Simulation summary

We ran GFN1-xTB (tight binding) on MgTi2O4 (Fd-3m) (+2% uniaxial strain along [001]) (remark: without LO-TO splitting) and found that its ω_max(Γ) is 549 1/cm.
When Rb2H2Te (C2/c) (-0.8% biaxial strain in the (100) plane) is calculated with PBEsol (remark: without LO-TO splitting), the ω_max(Γ) is 4047 1/cm.